Computed values

Calculations on rhombohedral La3ZnN (R-3c, no. 167) with DFT (r2SCAN) yield an average DOS within approximately ±0.4 eV of the Fermi level of 0.586 states/eV per atom.
Calculations on cubic Mn4Co8Sn3Pb (Pm-3m, no. 221) with PBEsol+DMFT yield a largest persistent d-electron local moment in the paramagnet of 3.548 μB and a maximum instantaneous local moment of a d shell of 3.696 μB.
With DFT (LDA), we obtain for the neutral point defect V_U in hexagonal UFe3B2 (P6/mmm, no. 191) (calculated in a cell of 36 atoms) an average DOS within approximately ±0.4 eV of the Fermi level of 1.018 states/eV per atom, a total magnetization of the cell of 0.001 μB and a largest single-site spin moment (m_max) of 0.000 μB.
With DFT (PBEsol), we obtain for monoclinic VMoS3Se (Cm, no. 8) a magnetic moment per atom of 0.11 μB per atom.
Calculations on a sheet of gallium chloride (GaCl3) with PET-OMat-S (machine-learned potential) yield an average in-plane Young's modulus of the sheet of 27.66 N/m.
With PET-OMAD-S (machine-learned potential), we obtain for tetragonal Ag2Cu3 (I4/mmm, no. 139) a single-crystal elastic constant C44 of 71.74 GPa, an isotropic Poisson ratio (VRH) of 0.385, a polycrystalline longitudinal elastic wave velocity vl of 4.219 km s⁻¹, a polycrystalline shear wave velocity of 1.827 km s⁻¹ and a ΘD (elastic) of 258.2 K.
With DFT (PBEsol), we obtain for the tetragonal LaAgSb2 (100) surface (P4/nmm, no. 129) (slab thickness = 4.4 Å) a surface energy per unit area of 0.93 J m⁻².
Calculations on a neutral In interstitial in PdNiIn4 (Fmmm) (24-atom cell) with HISS yield an average DOS within approximately ±0.4 eV of the Fermi level of 0.321 states/eV per atom.
With DFT (PBEsol), we obtain for the hexagonal CaMg3Cu3 (0001) surface (P6_3/m, no. 176) (slab thickness = 6.3 Å) an average DOS within approximately ±0.2 eV of the Fermi level of 0.518 states/eV per atom.
Calculations on hexagonal Mg3YCu3 (P6_3/m, no. 176) with PET-MAD-S 1.6 (machine-learned potential) yield a minimum optical phonon frequency ω_min at the Γ point (imaginary modes negative) of 51.04 1/cm.
Experiment gives undoped MgTiO3 (R-3) a band gap of 3.7 eV (298 K). Calculations on the point defect Pd_Ti in geikielite (magnesium titanium trioxide) (1 out of 8) with hybrid DFT (HSE06) yield a calculated largest energy gap near the Fermi level of 4.115 eV and a calculated HOMO-LUMO gap of 4.115 eV.
With GAM, we obtain for the neutral point defect V_Y in tetragonal YMnRuC2 (I-4m2, no. 119) (calculated in a cell of 25 atoms) an average DOS within approximately ±0.4 eV of the Fermi level of 0.547 states/eV per atom, a spin polarization ratio near the Fermi energy of -33.99 %, a total magnetization of the cell of 6.861 μB and a largest single-site spin moment (m_max) of 1.854 μB.
Calculations on a vanadium dopant on a zinc site in monoclinic ordered Hg0.6Zn0.4Te (Cm, no. 8) (1 out of 6) with HISS yield a calculated largest energy gap near the Fermi level of 0.950 eV, a calculated HOMO-LUMO gap of 0.950 eV, a total magnetization of the cell of 3 μB and a largest single-site spin moment (m_max) of 2.751 μB.
Calculations on the tetragonal Ti2TaGe2 (100) surface (P4/mbm, no. 127) (slab thickness = 6.8 Å) with HSE03+SOC yield a work function φ of 4.17 eV.
With hybrid DFT (HSE06), we obtain for rhombohedral platinum sesquisulfide (Pt2S3) (R-3m, no. 166) an average DOS within approximately ±0.4 eV of the Fermi level of 0.175 states/eV per atom.
With SevenNet-l3i5+D3(BJ) (machine-learned potential), we obtain for the neutral point defect V_Se in orthorhombic Zn6S3Se2Te (C222, no. 21) (24-atom supercell, referenced to the pure elements) a formation energy E_f of 3.71 eV.